compound  symmetry  case  functional  ω at 50% κ_ph accumulation (100 nm grains) [cm^-1]  ω at 90% κ_ph accumulation (100 nm grains) [cm^-1]
LaCrTeO6  #163  for T = 300 K  r²SCAN+U  84  319
CdPdF6  #148  for T = 300 K  DFT-r2SCAN  42  126
CoCrS3  #11  for T = 300 K  DFT-r2SCAN  104  203
příbramite (CuSbSe2)  -  for T = 300 K  r²SCAN+rVV10  35  74